{"compound": "SeTeZn2", "space_group": "No. 156", "method": "vdW-DF-C09", "energy of formation [eV per atom]": -0.40}
{"compound": "C3Si2Ta", "space_group": "No. 156", "method": "MS2", "remark": "doubtful: it includes the strain energy of another functional's geometry", "energy of formation [eV per atom]": 0.62}
{"compound": "CeCu3GaAl", "space_group": "P2/m", "method": "PET-OMat-S (machine-learned potential)", "energy of formation [eV per atom]": -0.36}
{"compound": "NbReS6W", "system": "2D slab", "method": "DFT (PBE)", "energy of formation [eV per atom]": -0.86}
{"compound": "Co3Fe3Ni4Pd2", "space_group": "No. 8", "method": "PW91", "remark": "doubtful: it includes the strain energy of another functional's geometry", "energy of formation [eV per atom]": 0.05}
{"compound": "AsTaO4", "space_group": "Cmmm", "method": "MACE-MPA-0+D3(BJ) (machine-learned potential)", "energy of formation [eV per atom]": -2.15}
{"compound": "SiSn3", "space_group": "No. 160", "method": "PET-MAD-S 1.6 (machine-learned potential)", "energy of formation [eV per atom]": 0.12}
{"compound": "HfMoSeTe3", "space_group": "No. 156", "method": "rSCAN", "remark": "doubtful: it includes the strain energy of another functional's geometry", "energy of formation [eV per atom]": -0.67}